At the HSE06 level, cubic pyrochlore Y<sub>2</sub>Ge<sub>2</sub>O<sub>7</sub> shows a net magnetization of 0.00 μB per atom.
At the r2SCAN level, orthorhombic Th<sub>3</sub>TiN<sub>4</sub> (No. 47) shows a net magnetization of 0.00 μB per atom.
At the r2SCAN+rVV10 level, monoclinic Cs<sub>6</sub>GaSb<sub>3</sub> (No. 11) shows an enthalpy of formation of -0.63 eV per atom.
At the HSE06 level, tetragonal BaMgSbF (No. 129) shows a calculated min. direct gap of 1.75 eV.
At the r2SCAN level, the (0 1 0) surface of triclinic Sc<sub>17</sub>Ti<sub>4</sub>Ta<sub>4</sub>C<sub>21</sub> (No. 2) shows a γ<sub>surf</sub> of 2.03 J/m^2.
At the r2SCAN+rVV10 level, the (010) surface of (C3AsN3BrF7)(C3AsN3F8)3 (P1) shows a γ<sub>surf</sub> of 0.11 J/m^2.
At the HSE06 level, orthorhombic KBa<sub>4</sub>LaIn<sub>4</sub>O<sub>12</sub> (No. 65) shows an enthalpy of formation of -2.18 eV per atom.
According to r2SCAN, orthorhombic Zr<sub>4</sub>N<sub>5</sub> (No. 63) has an enthalpy of formation of -1.82 eV per atom.
According to revTPSS, orthorhombic Cr<sub>2</sub>Si (No. 70) has an enthalpy of formation of -0.22 eV per atom.
According to HSE06, orthorhombic Tl<sub>3</sub>TaO<sub>4</sub> (No. 31) has an enthalpy of formation of -1.60 eV per atom.
According to PBEsol, hexagonal AcPdIn (No. 189) has a mean atomic volume of 24.9 Å³ per atom.
According to r2SCAN, the (1 1 4) surface of tetragonal FeB (No. 141) has a γ<sub>surf</sub> of 2.45 J/m^2.